First-principles data

| formula | space group | system | method | remark | result |
|---|---|---|---|---|---|
| Mn3In2Si (manganese indium silicide) | Cmmm, #65 | - | PBEsol | - | average DOS within approximately ±0.2 eV of the Fermi level 0.687 states/eV per atom; near-E_F spin polarization -42.43 %; Poisson's ratio (Voigt–Reuss–Hill average) 0.323; polycrystalline longitudinal elastic wave velocity v_l 4.555 km/s; polycrystalline transverse sound velocity 2.328 km/s; Debye characteristic temperature from elastic data 314.5 K |
| Fe2PtAl3 | P4/mmm | - | r2SCAN | - | E_f -0.47 eV atom⁻¹ |
| SrCaSe4 | P4/nbm | - | HSE12s | - | strong-absorption onset (α = 10 μm⁻¹) 2.994 eV; reflectance at 589 nm 21.52 %; RI at 589 nm 2.730; 589 nm extinction coefficient 0.000; RI at 193 nm 2.028; 193 nm extinction coefficient 1.415 |
| calcium diiodide | Pnma, #62 | - | PBEsol | doubtful | average volume per atom 40.2 A^3/atom |
| Cr2Fe5Ni | I4/mmm | - | r2SCAN+rVV10 | doubtful | computed bandgap 0.00 eV |
| Bi2Ge2Se7 | C2/m | - | LDA | doubtful: it relaxed to a cell whose proportions differ from the given one's by over 8% | average volume per atom 28.8 A^3/atom |
| intermetallic Nb2IrCo | R-3m, #166 | - | PBEsol+DMFT | - | max. long-lived d moment (PM state) 0.883 Bohr magnetons; largest unscreened (instantaneous) d-shell local moment 1.746 Bohr magnetons; m*/m_band 1.659 |
| C18H16Cl2N4Pd | P-1, #2 | pressure: 2 GPa | rVV10 | doubtful | harmonic mean of the directional hole effective masses 3.788 m_0 |